r2SCAN gives HfTa₅W₆ in Immm a ħω_p of 6.75 eV, a Fermi velocity vF (rms) of 5.86 ×10⁵ m/s, a resistivity–mean free path product (ρλ) of 6.94 ×10⁻¹⁶ Ω m², a min. plasma freq. of 6.27 eV, a largest principal value of ωp of 7.54 eV and a ρλ product along the best axis of 5.65 ×10⁻¹⁶ Ω m².
r2SCAN predicts that Mg2MnTi2S6 in C2/m has a ħω_p of 1.38 eV, a Fermi velocity vF (rms) of 2.27 ×10⁵ m/s, a resistivity–mean free path product (ρλ) of 61.0 ×10⁻¹⁶ Ω m², a min. plasma freq. of 0.21 eV, a largest principal value of ωp of 1.75 eV and a ρλ product along the best axis of 41.0 ×10⁻¹⁶ Ω m².
r2SCAN gives Sr₄Ru₆O₁₈Cl in I23 a ħω_p of 0.70 eV, a Fermi velocity vF (rms) of 1.16 ×10⁵ m/s, a resistivity–mean free path product (ρλ) of 131 ×10⁻¹⁶ Ω m² and a transport spin polarization of 53 %.
r2SCAN predicts that BaMg₃Cu in Pm3̄m has a ħω_p of 3.08 eV, a Fermi velocity vF (rms) of 5.45 ×10⁵ m/s, a resistivity–mean free path product (ρλ) of 31.4 ×10⁻¹⁶ Ω m² and a transport spin polarization of 56 %.
r2SCAN gives Y₂MgIr₄Ga₃ in P4̄m2 a ħω_p of 3.86 eV, a Fermi velocity vF (rms) of 4.83 ×10⁵ m/s, a resistivity–mean free path product (ρλ) of 16.7 ×10⁻¹⁶ Ω m², a min. plasma freq. of 3.44 eV, a largest principal value of ωp of 4.06 eV and a ρλ product along the best axis of 15.1 ×10⁻¹⁶ Ω m².
r2SCAN gives La2AuGa3 in Fmmm a ħω_p of 2.88 eV, a Fermi velocity vF (rms) of 3.35 ×10⁵ m/s, a resistivity–mean free path product (ρλ) of 23.1 ×10⁻¹⁶ Ω m², a min. plasma freq. of 2.66 eV, a largest principal value of ωp of 3.14 eV and a ρλ product along the best axis of 17.0 ×10⁻¹⁶ Ω m².
r2SCAN predicts that RaNbO₃ in Pm3̄m has a ħω_p of 4.53 eV, a Fermi velocity vF (rms) of 6.58 ×10⁵ m/s and a resistivity–mean free path product (ρλ) of 15.7 ×10⁻¹⁶ Ω m².
r2SCAN gives Hf₃ZrZn₂ in P4/mmm a ħω_p of 3.41 eV, a Fermi velocity vF (rms) of 3.59 ×10⁵ m/s, a resistivity–mean free path product (ρλ) of 16.8 ×10⁻¹⁶ Ω m², a min. plasma freq. of 1.87 eV, a largest principal value of ωp of 3.96 eV and a ρλ product along the best axis of 12.9 ×10⁻¹⁶ Ω m².
r2SCAN gives Zr₆ZnGa in P4/mmm a ħω_p of 3.77 eV, a Fermi velocity vF (rms) of 3.49 ×10⁵ m/s, a resistivity–mean free path product (ρλ) of 12.9 ×10⁻¹⁶ Ω m², a min. plasma freq. of 3.75 eV, a largest principal value of ωp of 3.82 eV and a ρλ product along the best axis of 12.8 ×10⁻¹⁶ Ω m².
r2SCAN predicts that Mg₂Zn₄Ga₅ in Immm has a ħω_p of 7.37 eV, a Fermi velocity vF (rms) of 10.7 ×10⁵ m/s, a resistivity–mean free path product (ρλ) of 10.4 ×10⁻¹⁶ Ω m², a min. plasma freq. of 6.43 eV, a largest principal value of ωp of 8.49 eV and a ρλ product along the best axis of 8.40 ×10⁻¹⁶ Ω m².
r2SCAN gives La2RhAu3Ge4 in P-4m2 a ħω_p of 4.01 eV, a Fermi velocity vF (rms) of 4.89 ×10⁵ m/s, a resistivity–mean free path product (ρλ) of 15.7 ×10⁻¹⁶ Ω m², a min. plasma freq. of 3.24 eV, a largest principal value of ωp of 4.35 eV and a ρλ product along the best axis of 13.3 ×10⁻¹⁶ Ω m².
r2SCAN gives Sr₈Rh₃NbO₁₆ in I4̄2m a ħω_p of 1.55 eV, a Fermi velocity vF (rms) of 2.41 ×10⁵ m/s, a resistivity–mean free path product (ρλ) of 53.7 ×10⁻¹⁶ Ω m², a min. plasma freq. of 0.09 eV, a largest principal value of ωp of 1.90 eV and a ρλ product along the best axis of 35.9 ×10⁻¹⁶ Ω m².